Relaxed structures from a DFT study of the reaction BH2* → BH* + H* (decomposition of an adsorbed fragment; the group's H moves to a surface C atom that is two bonds from its site) at two neighbouring top atoms (C-BH2 and bare C) on otherwise H-covered diamond(111)

They can include metastable forms, forms that only their symmetry keeps from distorting, and reference structures, such as a clean host or a free molecule. Many lattices were held, and may come from another functional. Learned potentials proposed many of the starting structures, and made any amorphous part.

A slab (1 B, 96 C and 32 H atoms, net moment 1 μB), relaxed in r2SCAN+rVV10 with the first 48 atoms held:
129
Lattice="10.0618 0 0 -5.0309 8.7138 0 0 0 20" pbc="T T F"
H 1.258 0.726 6
H 3.773 0.726 6
H 6.289 0.726 6
H 8.804 0.726 6
H 0 2.905 6
H 2.515 2.905 6
H 5.031 2.905 6
H 7.546 2.905 6
H -1.258 5.083 6
H 1.258 5.083 6
H 3.773 5.083 6
H 6.289 5.083 6
H -2.515 7.261 6
H 0 7.261 6
H 2.515 7.261 6
H 5.031 7.261 6
C 1.258 0.726 7.08
C 3.773 0.726 7.08
C 6.289 0.726 7.08
C 8.804 0.726 7.08
C 0 2.905 7.08
C 2.515 2.905 7.08
C 5.031 2.905 7.08
C 7.546 2.905 7.08
C -1.258 5.083 7.08
C 1.258 5.083 7.08
C 3.773 5.083 7.08
C 6.289 5.083 7.08
C -2.515 7.261 7.08
C 0 7.261 7.08
C 2.515 7.261 7.08
C 5.031 7.261 7.08
C 0 0 7.593
C 2.515 0 7.593
C 5.031 0 7.593
C 7.546 0 7.593
C -1.258 2.179 7.593
C 1.258 2.179 7.593
C 3.773 2.179 7.593
C 6.289 2.179 7.593
C -2.515 4.357 7.593
C 0 4.357 7.593
C 2.515 4.357 7.593
C 5.031 4.357 7.593
C -3.773 6.535 7.593
C -1.258 6.535 7.593
C 1.258 6.535 7.593
C 3.773 6.535 7.593
C -0.001 0 9.134
C 2.516 0 9.134
C 5.031 0 9.135
C 7.546 0 9.135
C 1.258 2.179 9.137
C 3.774 2.18 9.136
C 6.288 2.179 9.135
C 8.802 2.179 9.134
C -2.516 4.357 9.134
C 0.001 4.356 9.138
C 2.516 4.356 9.138
C 5.03 4.357 9.137
C -3.773 6.534 9.132
C -1.258 6.535 9.134
C 1.258 6.535 9.134
C 3.773 6.536 9.134
C -0.003 1.454 9.642
C 2.518 1.455 9.643
C 5.031 1.453 9.648
C 7.546 1.452 9.648
C -1.258 3.631 9.647
C 6.288 3.631 9.648
C -2.515 5.809 9.647
C 0 5.809 9.647
C 2.515 5.809 9.648
C 5.032 5.81 9.646
C -3.773 7.984 9.639
C -1.257 7.987 9.648
C 1.258 7.988 9.647
C 3.773 7.988 9.649
C 1.261 3.629 9.657
C 3.771 3.63 9.656
C 0.002 1.45 11.211
C 2.511 1.447 11.206
C 5.03 1.452 11.197
C 7.547 1.452 11.197
C -1.259 3.631 11.194
C 1.256 3.631 11.212
C 3.773 3.633 11.209
C 6.29 3.631 11.196
C -2.516 5.81 11.196
C 0 5.81 11.194
C 2.517 5.811 11.195
C 5.033 5.812 11.19
C -3.774 7.989 11.206
C -1.257 7.986 11.197
C 1.258 7.988 11.195
C 3.773 7.987 11.197
C 1.257 0.722 11.579
C 3.774 0.721 11.683
C 6.288 0.726 11.683
C 8.803 0.723 11.69
C -0.006 2.907 11.69
C 2.521 2.895 11.747
C 5.034 2.906 11.684
C 7.546 2.905 11.683
C -1.258 5.084 11.682
C 1.256 5.088 11.686
C 3.778 5.09 11.682
C 6.288 5.084 11.681
C -2.513 7.262 11.688
C 0 7.261 11.682
C 2.515 7.262 11.682
C 5.029 7.261 11.686
H 3.778 0.717 12.792
H 6.289 0.725 12.79
H 8.799 0.72 12.795
H -0.026 2.908 12.796
H 5.042 2.903 12.793
H 7.548 2.906 12.789
H -1.258 5.083 12.788
H 1.252 5.107 12.792
H 3.788 5.113 12.782
H 6.285 5.086 12.788
H -2.511 7.261 12.793
H 0.001 7.26 12.789
H 2.515 7.26 12.789
H 5.026 7.256 12.791
B 2.473 2.83 13.324
H 1.945 1.898 13.861
H 2.933 3.674 14.035

A slab (1 B, 96 C and 32 H atoms, net moment 1 μB), relaxed in r2SCAN+rVV10 with the first 48 atoms held:
129
Lattice="10.0618 0 0 -5.0309 8.7138 0 0 0 20" pbc="T T F"
H 1.258 0.726 6
H 3.773 0.726 6
H 6.289 0.726 6
H 8.804 0.726 6
H 0 2.905 6
H 2.515 2.905 6
H 5.031 2.905 6
H 7.546 2.905 6
H -1.258 5.083 6
H 1.258 5.083 6
H 3.773 5.083 6
H 6.289 5.083 6
H -2.515 7.261 6
H 0 7.261 6
H 2.515 7.261 6
H 5.031 7.261 6
C 1.258 0.726 7.08
C 3.773 0.726 7.08
C 6.289 0.726 7.08
C 8.804 0.726 7.08
C 0 2.905 7.08
C 2.515 2.905 7.08
C 5.031 2.905 7.08
C 7.546 2.905 7.08
C -1.258 5.083 7.08
C 1.258 5.083 7.08
C 3.773 5.083 7.08
C 6.289 5.083 7.08
C -2.515 7.261 7.08
C 0 7.261 7.08
C 2.515 7.261 7.08
C 5.031 7.261 7.08
C 0 0 7.593
C 2.515 0 7.593
C 5.031 0 7.593
C 7.546 0 7.593
C -1.258 2.179 7.593
C 1.258 2.179 7.593
C 3.773 2.179 7.593
C 6.289 2.179 7.593
C -2.515 4.357 7.593
C 0 4.357 7.593
C 2.515 4.357 7.593
C 5.031 4.357 7.593
C -3.773 6.535 7.593
C -1.258 6.535 7.593
C 1.258 6.535 7.593
C 3.773 6.535 7.593
C 0 0 9.135
C 2.516 0 9.135
C 5.031 0 9.133
C 7.547 0 9.134
C -1.257 2.178 9.134
C 1.258 2.179 9.137
C 3.773 2.178 9.137
C 6.289 2.178 9.134
C -2.516 4.357 9.133
C 0 4.357 9.135
C 2.515 4.356 9.137
C 5.03 4.357 9.138
C -3.773 6.535 9.134
C -1.258 6.535 9.132
C 1.258 6.536 9.134
C 3.773 6.535 9.134
C 0.001 1.452 9.648
C 5.032 1.452 9.647
C 7.547 1.452 9.648
C -1.258 3.631 9.647
C 6.289 3.631 9.647
C -2.516 5.809 9.647
C -0.001 5.81 9.645
C 2.516 5.809 9.648
C 5.031 5.809 9.648
C -3.773 7.988 9.648
C -1.258 7.987 9.645
C 1.258 7.988 9.647
C 3.773 7.988 9.648
C 2.516 1.454 9.652
C 1.259 3.63 9.653
C 3.77 3.629 9.656
C 2.519 1.447 11.199
C 0 1.452 11.198
C 5.032 1.45 11.195
C 7.547 1.452 11.196
C -1.259 3.631 11.194
C 1.254 3.635 11.203
C 3.778 3.631 11.209
C 6.291 3.631 11.194
C -2.515 5.809 11.195
C -0.002 5.811 11.19
C 2.514 5.811 11.195
C 5.032 5.81 11.197
C -3.773 7.986 11.197
C -1.257 7.986 11.19
C 1.258 7.988 11.195
C 3.773 7.988 11.197
C 1.259 0.723 11.682
C 3.777 0.719 11.679
C 6.289 0.725 11.683
C 8.804 0.726 11.684
C -0.003 2.906 11.682
C 2.509 2.901 11.742
C 5.038 2.903 11.684
C 7.547 2.905 11.682
C -1.258 5.084 11.68
C 1.253 5.09 11.679
C 3.775 5.087 11.686
C 6.29 5.083 11.683
C -2.514 7.261 11.682
C -0.001 7.261 11.679
C 2.515 7.262 11.683
C 5.031 7.262 11.684
H 1.262 0.724 12.793
H 3.778 0.72 12.783
H 6.287 0.725 12.789
H 8.803 0.726 12.791
H -0.009 2.907 12.79
H 5.047 2.895 12.79
H 7.547 2.906 12.788
H -1.254 5.084 12.786
H 1.246 5.104 12.782
H 3.778 5.101 12.794
H 6.291 5.082 12.789
H -2.511 7.262 12.788
H -0.003 7.26 12.785
H 2.513 7.262 12.789
H 5.031 7.262 12.791
B 2.548 2.879 13.304
H 1.995 3.527 14.138
